Computed values

Al3 Co2 Hf3 Rh1(10-10) [P-62m] (5.9 Å film) was studied in MGGAC (remark: doubtful), where its density of states within about 0.2 eV of the Fermi level equals 0.780 states/eV per atom.
Within HSE12s, the (100) surface of SrIrCoB2 [I-4m2] (7.5 Å film) (remark: doubtful) is found to have a density of states within about 0.2 eV of the Fermi level of 0.325 states/eV per atom.
ordered GaAs0.5Sb0.5(100) [P2_1] (11.4 Å film) was studied in r²SCAN+SOC, where its density of states within about 0.2 eV of the Fermi level equals 0.203 states/eV per atom.
Within HSE06+D3(BJ), a nanosheet of Mo1 Nb2 Te6 [C2/m] (1 layer) is found to have a density of states within about 0.2 eV of the Fermi level of 0.182 states/eV per atom.
Within PBEsol, a thin (100)-oriented layer of Au1 Mo1 V2 (about 9 Å thick (on the ordered crystal's own axes), with Cu for the outermost Au) is found to have a density of states within about 0.2 eV of the Fermi level of 0.878 states/eV per atom, a spin polarisation near the Fermi level of 11.85 % and a largest spin moment on one atom of 1.837 μB.
Within HSE06, SrAgCu [I-4m2] is found to have a density of states within about 0.2 eV of the Fermi level of 0.355 states/eV per atom.
Within HISS, Mg4 Pd1 Zn2 [R-3m] is found to have a density of states within about 0.2 eV of the Fermi level of 0.262 states/eV per atom.
Within PBEsol, Cr1 N3 U2(010) [Immm] (7.4 Å film) (remark: doubtful) is found to have a density of states within about 0.2 eV of the Fermi level of 1.195 states/eV per atom, a spin polarisation near the Fermi level of 58.04 % and a largest spin moment on one atom of 2.166 μB.
The (11-20) surface of Hf2GaN [R-3m] (9.5 Å film) was studied in mBEEF, where its density of states within about 0.2 eV of the Fermi level equals 0.385 states/eV per atom.
Nb3 V1(110) [Fm-3m] (9.1 Å film) was studied in PBEsol, where its density of states within about 0.2 eV of the Fermi level equals 1.415 states/eV per atom.
Within PBEsol, Ba1 Sc1 Sn1 [P4/nmm] is found to have a density of states within about 0.2 eV of the Fermi level of 1.238 states/eV per atom, a shear modulus (Hill average) of 15.34 GPa, a Young's modulus (Hill average) of 40.29 GPa, an elastic constant C11 of 66.67 GPa, an elastic constant C12 of 13.32 GPa and an elastic constant C13 of 29.93 GPa.
Within PBEsol, P1 S1 U1(100) [P4/nmm] (5.6 Å film) is found to have a density of states within about 0.2 eV of the Fermi level of 1.887 states/eV per atom, a spin polarisation near the Fermi level of 82.45 % and a largest spin moment on one atom of 1.767 μB.
Within PBEsol, Al3 Rh1 Sc3 Sn2 [P-62m] (remark: doubtful) is found to have a density of states within about 0.2 eV of the Fermi level of 0.304 states/eV per atom.
Within r2SCAN, Co1 Mo3 Ni2 Si3(010) [Imm2] (6.1 Å film) is found to have a density of states within about 0.2 eV of the Fermi level of 0.638 states/eV per atom.
Within r2SCAN, B19 MoRh is found to have a density of states within about 0.2 eV of the Fermi level of 0.771 states/eV per atom and a mean Fermi velocity of 5.246 10⁵ m/s.
PtCu3 [Pm-3m] was studied in LDA (remark: doubtful), where its density of states within about 0.2 eV of the Fermi level equals 0.488 states/eV per atom.
Within r2SCAN, Ru1 Zn1 Zr2 [P4/mmm] is found to have a density of states within about 0.2 eV of the Fermi level of 0.399 states/eV per atom.
Within HSE06, a thin (11-20)-oriented layer of Au1 Pd1 Sb1 Sn1 (about 8 Å thick, with In for the outermost Sn) is found to have a density of states within about 0.2 eV of the Fermi level of 0.365 states/eV per atom.
Pt4 Ta1(100) [I4/m] (12.5 Å film) was studied in r²SCAN+SOC, where its density of states within about 0.2 eV of the Fermi level equals 0.645 states/eV per atom.
Al2 Ir3 Mo1(110) [P4/mmm] (12.2 Å film) was studied in MS-B86bl, where its density of states within about 0.2 eV of the Fermi level equals 0.523 states/eV per atom.
C1 N4 Sc5(001) [I4/m] (6.7 Å film) was studied in TM, where its density of states within about 0.2 eV of the Fermi level equals 0.394 states/eV per atom.
Cu2 In1(001) [Cmcm] (4.3 Å film) was studied in HSE06 (remark: doubtful), where its density of states within about 0.2 eV of the Fermi level equals 0.397 states/eV per atom.
Co2 Y1 Zn1(11-20) [R3m] (8.0 Å film) was studied in PBEsol, where its density of states within about 0.2 eV of the Fermi level equals 1.026 states/eV per atom, its spin polarisation near the Fermi level equals -43.10 % and its largest spin moment on one atom equals 1.334 μB.
Within optB88-vdW, Ca1 Cu2 Ga1 Ge1(100) [Imm2] (12.0 Å film) is found to have a density of states within about 0.2 eV of the Fermi level of 0.371 states/eV per atom.